First-principles data

orthorhombic Ca3Rh2Bi3 in No. 63 / r2SCAN+rVV10 / shear modulus 30 GPa / Young's modulus 77 GPa